rock-salt NaF (Fm-3m), +0.5% biaxial strain in the (001) plane / WC / energy relative to the unstrained structure -0.055 meV per atom / average in-plane normal stress (+ tensile, − compressive) 0.550 GPa